r²SCAN run on MgZrIrGa in P-3, no. 147 finished: bulk modulus B = 110 GPa
r2SCAN+rVV10 run on LiVCl6 in R-3, no. 148 finished: bulk modulus B = 25 GPa
r²SCAN run on NH4GeBO4 in Pna21, no. 33 finished: bulk modulus B = 76 GPa
GGA-PBEsol run on LiNi2Al4 in R-3m, no. 166 finished: bulk modulus B = 116 GPa
r²SCAN run on Mg4InAsSe4 in R3m, no. 160 finished: bulk modulus B = 51 GPa
GGA-PBEsol run on Sc5MgOs4 in P4/m finished: bulk modulus B = 139 GPa
r²SCAN run on La4Pt3 in R-3c, no. 167 finished: bulk modulus B = 62 GPa
r²SCAN run on Sc2Mg6N in R-3m, no. 166 finished: bulk modulus B = 55 GPa
GGA-PBEsol run on YTh3Si8 in P-4m2, no. 115 finished: bulk modulus B = 111 GPa
r²SCAN run on La2CuGe3 in P-6m2 finished: bulk modulus B = 75 GPa
r2SCAN+D4 run on LiY2NCl2 in P-3m1, no. 164 finished: bulk modulus B = 69 GPa
r²SCAN run on CdZnSn2GeTe5 in R3m, no. 160 finished: bulk modulus B = 37 GPa
r²SCAN run on NaAl4W3Re4O27 in Pmc21, no. 26 finished: bulk modulus B = 118 GPa
r2SCAN+rVV10 run on CdIn in R-3m, no. 166 finished: bulk modulus B = 50 GPa
r2SCAN+D4 run on GeSiAs in R-3m finished: bulk modulus B = 43 GPa
r²SCAN run on Rb3NaEr2(IO3)F9 in R3m, no. 160 finished: bulk modulus B = 48 GPa